Calculated properties

With transition-state theory on r²SCAN+rVV10, we obtain for the reaction Hf(NMe2)4 → C8H23HfN4* + H* (by C-H scission, on the surface's metal atoms; Hf(NMe2)4 = tetrakis(dimethylamido)hafnium) at a full inhibitor layer of aniline (bound by aniline → C6H6N* + ½ H2; 3.5 per nm²) on W(110) surface covered by half a monolayer of oxygen on triply coordinated sites in a (2×1) pattern (1.70 nm² cell, gas at 10 Pa) (remark: not checked against measurements; a product has no bond to the surface, and might desorb; assumes that the H is carried off; with estimated vibrations) a log10 of the net rate per site in s⁻¹, ignoring competing reactions (150 °C) of -20.9, a log10 of the net rate per site in s⁻¹, ignoring competing reactions (250 °C) of -18.3 and a log10 of the net rate per site in s⁻¹, ignoring competing reactions (350 °C) of -16.5.